Simulation summary

InGaZnO₄ (amorphous, low density, 4.75 g/cm³), Zn atom (bonded to 4 O; 3.30 Å from the defect) at interstitial H (charge -1; as H on metal; nearest metals In at 1.9 Å, In at 1.9 Å, Ga at 3.2 Å, Ga at 3.2 Å and Zn at 3.3 Å) / LAK on r²SCAN geometries (remark: such values missed their lab check; a learned potential made the glass; usually not the lowest form at this charge; includes a lasting rearrangement of the glass) / ⁶⁷Zn C_Q: 19.4 MHz